DFT results

With PW91, we obtain for the (010) surface of In2GaAl2As5 (Cm) (4.1 Å film) (remark: doubtful: it includes the strain energy of another functional's geometry) a specific surface energy of 0.47 J/m².